Na4PbGe2S6 in C2
functional: r²SCAN
F_vib including zero-point energy at 200 K: 9 meV atom⁻¹

Ag2PbAuBr8 in P2/m
functional: r²SCAN+rVV10
electric field gradient Vzz at Ag: 4.88 ×10²¹ V/m²
electric field gradient Vzz at Au: -15.6 ×10²¹ V/m²
EFG asymmetry (Au): 0.31

SnPt4Sb3 in Pmm2
functional: r²SCAN
hyperbolic window width: 0.00 eV

Pt2Ni5Cr in Pbam
functional: r²SCAN
density of states at the Fermi level with spin-orbit coupling: 1.11 per eV per atom

quaternary Heusler AlCoFeTa
functional: r²SCAN+SOC
magneto-crystalline anisotropy energy density K_MCA: -2.00 MJ/m³
MAE: -0.32 meV per magnetic atom

W3NpTl2O12 in R-3m
functional: r²SCAN shifted to the HSE06 gap
computed blueshift of the absorption onset from the bandgap: 0.33 eV
E_onset (direct absorption, α = 10/μm): 2.84 eV
optical absorption coefficient for vertical transitions at a wavelength of 589 nm: 0.00 per μm
ideal solar conversion efficiency of a 0.5 micron thick PV cell without phonon-assisted absorption: 9.4 %

GaCd2CuS4 in Cm
functional: r²SCAN
root mean square displacement (RMSD) of Cu along the crystallographic a axis at 298 K: 0.146 Å
RMS atomic displacement (Cu, b axis, 298 K): 0.136 Å
rms thermal displacement of Cu atoms parallel to c at 298 K: 0.164 Å
root mean square displacement (RMSD) of Cd along the crystallographic a axis at 298 K: 0.127 Å
RMS atomic displacement (Cd, b axis, 298 K): 0.133 Å
rms thermal displacement of Cd atoms parallel to c at 298 K: 0.136 Å

Bi2P4O13 in C2/c, N on O's site, site 4e at 0 0.27 0.25, in the growth that favours it most
functional: r²SCAN with HSE06 band edges
energy of defect formation with the Fermi level at the gap centre: 1.33 eV

MgCu2SiTe3S in Cm
functional: GW (G0W0 from r²SCAN)
computed bandgap energy: 1.90 eV

ZnAuTi in P6_3/mmc
functional: r²SCAN
electric field gradient Vzz at Au: 28.1 ×10²¹ V/m²
EFG asymmetry (Au): 0.04

Mg2IrP in Amm2, 193Ir Mössbauer spectrum
functional: r²SCAN
quadrupole splitting (QS) at the Ir site: -2.75 mm/s
electric field gradient Vzz at Ir: -16.9 ×10²¹ V/m²
EFG asymmetry (Ir): 0.59

SnCdCu2Te2S2 in Fmm2
functional: HSE06+SOC
Seebeck coefficient Sc of the undoped material at 300 K: -680 uV/K
Seebeck coefficient Sc of the undoped material at 600 K: -367 uV/K
Seebeck coefficient Sc of the undoped material at 900 K: -268 uV/K

AlIn5 in I4/mcm
functional: r²SCAN
energy above the hull (EAH): 78 meV atom⁻¹

film of cubic CdS(110) on Cu2O(110)
functional: r²SCAN+rVV10
interface dipole potential step ΔV: 0.59 eV

Al4Zn3AuLa2 in P-4m2
functional: r²SCAN
absolute value of the nuclear quadrupole coupling constant of gold: 212 MHz
highest Au NQR frequency: 106 MHz

Ti5Si3(0001) on top of GeSb2Te4(0001)
functional: r²SCAN+rVV10 with HSE06 band edges
remark: this method failed a lab check: a barrier's change between two metals on one substrate
n-SBH: -0.06 eV
p-SBH: 0.18 eV